| Crystal | Symmetry | Case | Theory | Remark | Result |
|---|---|---|---|---|---|
| AlAg4Sc5 | No. 123 | neutral aluminum vacancy defect, periodic cell with 40 atoms | r2SCAN meta-GGA | - | average outward relaxation of the first-neighbor shell around the defect -0.095 Å; largest displacement of a host atom 0.147 Å |
| OsKOBr4 | No. 12 | 2D sheet, 2L | HSE06+D3(BJ) | doubtful | D(E) averaged from about 0.2 eV below to about 0.2 eV above EF 0.258 states/eV per atom; spin polarisation near the Fermi level -27.48 %; highest spin magnetic moment among all atomic sites 0.167 Bohr magnetons |
| CuYSb2 | No. 129 | (1 0 0) face, d_slab = 4.3 Å | TASK | - | calculated bandgap 0.00 eV |
| Ti2RuPt5 | Pbam | neutral Ru-on-Pt antisite (site 3 of 3), 32-atom cell | SCAN | - | D(E) averaged from about 0.4 eV below to about 0.4 eV above EF 0.475 states/eV per atom |
| Sn4AgCo2 | No. 166 | - | r2SCAN+rVV10 | doubtful: it includes the strain energy of another functional's geometry | heat of formation 0.05 eV/atom |
| Ir3Zr2Mg | No. 123 | substitutional platinum on the iridium site (next to 6 Ir, 4 Mg and 4 Zr), site fraction 1/12 | optB88-vdW | - | D(E) averaged from about 0.4 eV below to about 0.4 eV above EF 0.547 states/eV per atom |
| InRh2Zr2 | No. 127 | (1 0 0) face, d_slab = 3.7 Å | DFT (PBEsol) | - | surface energy σ 1.93 J/m² |
| Pt2CoCr | No. 123 | neutral antisite platinum on the chromium sublattice, 32 atoms per supercell, pure elements as reference | DFT (PBEsol) | doubtful | E_form 0.60 eV |
| silicon monoselenide (SiSe) | No. 36 | 2D sheet, 3L | r2SCAN+D4 | - | energy of cleavage 0.24 J/m² |
| MgSr2Sb2 | No. 36 | (1 0 0) face, d_slab = 4.7 Å | HSE06 hybrid DFT | - | ionization potential 3.98 eV |
| ZnRh2 | No. 139 | (0 0 1) face, d_slab = 10.9 Å | DFT (PBEsol) | - | calculated bandgap 0.00 eV |
| ZnAgAu2 | No. 166 | (11-20) face, d_slab = 8.6 Å | DFT-LDA | doubtful | D(E) averaged from about 0.2 eV below to about 0.2 eV above EF 0.249 states/eV per atom |